Computed values

rVV10 predicts that LiHgCl3 (No. 12) (remark: without LO-TO splitting) has a highest optical phonon frequency at Γ of 307 cm-1. evGW0@PBEsol predicts that ordered Sc0.5In0.25Al0.25N (No. 10) (uniaxially strained by +1.2% along [100]) has a calculated direct band gap of 3.052 eV. r2SCAN gives perovskite YGaO3 an E_f of -3.01 eV atom⁻¹. PBEsol gives AgAlSiTe4 (I-4) a min. optical phonon freq. at Γ (imag. as negative) of 46.63 cm-1, a mean electronic dielectric constant ε_∞ of 10.74, a mean κ_lat (T = 300 K) of 2.335 W/(m K), a 300 K lattice thermal conductivity (LTC) transverse to the c axis of 2.323 W/(m K), a c-axis component of the lattice thermal conductivity tensor at 300 K of 2.357 W/(m K) and a κ_l,avg (300 K, no isotope scattering) of 2.378 W/(m K). PET-OMAD-S (machine-learned potential) predicts that AlTe (Fm-3m) has a highest zone-center phonon frequency of the computed cell of 169.8 cm-1. PBEsol gives CaGeF4 (No. 38) an E_f of -2.95 eV atom⁻¹. PBEsol gives WMo2VC4 (No. 25) an E_f of -0.22 eV atom⁻¹. r2SCAN predicts that SnGeSiO6 (No. 149) (biaxial ε_∥ = -1.5%, (0001) plane) has a cell volume per atom of 9.4 Å³ per atom. LAK predicts that ordered GaSb0.75P0.25 (No. 215) (uniaxially strained by -3% along [111]) has an E(ε) − E(0) of 8.642 meV atom⁻¹ and a tension-positive uniaxial stress of -3.376 GPa. PET-OMat-S (machine-learned potential) predicts that NbPd2 (No. 71) (biaxial ε_∥ = -3%, (100) plane) has an E(ε) − E(0) of 24.86 meV atom⁻¹ and a mean in-plane stress (negative in compression) of -7.845 GPa. LDA predicts that YRuGe3 (I4mm) has a cell volume per atom of 18.1 Å³ per atom. LDA gives LiAlO2 (No. 33) a calculated direct band gap of 5.207 eV. PBEsol predicts that ordered Mg0.75Hg0.25Se (No. 221) has a polycrystalline longitudinal sound velocity of 4.468 km/s, an aggregate shear-wave velocity V_S of 2.490 km/s and a Debye temperature (elastic) of 298.7 K. PBEsol predicts that BeZn3O4 (I-42m) has a calculated direct band gap of 1.570 eV. PBEsol predicts that Mg2YSnN (No. 123) has an E_f of -0.86 eV atom⁻¹. rVV10 gives Kr (No. 223) a cell volume per atom of 44.6 Å³ per atom.